Computed values

According to DFT (PBEsol), a neutral In-site vacancy (VIn) (6-fold site) in GaInO3 (space group Cm, No. 8) (30 atoms per supercell, pure elements as reference) has a defect formation enthalpy ΔH_f of 8.73 eV.
According to DFT (PBE), a neutral S-on-Se antisite defect (SSe) in Cd2SSe (space group P4/mmm, No. 123) (32 atoms per supercell, pure elements as reference) (remark: doubtful: it includes the strain energy of another functional's geometry) has a defect formation enthalpy ΔH_f of -0.30 eV.